DFT results

AgClF (P41) by r2SCAN => calculated E<sub>g</sub> 0.38 eV